Within HSE06 hybrid DFT, a (100)-oriented surface of Fe3N2 (Pnma) (8.5-Å-thick slab) (remark: doubtful) is found to have a work function of 3.47 eV.
Within DFT (PBEsol), the (010) surface of SrCa2Au (Pnma) (14.9 Å film) is found to have a work function of 2.68 eV.
A (10-10)-oriented surface of LaPd2Ga (P63/mmc) (7.6-Å-thick slab) was studied in HSE06 hybrid DFT, where its work function equals 3.27 eV.
Within DFT (PBEsol), a (110)-oriented film of RhPt4 (parent-cubic {210} orientation, thickness of about 9 Å, with replacement of the outermost platinum by palladium) is found to have a work function of 5.02 eV.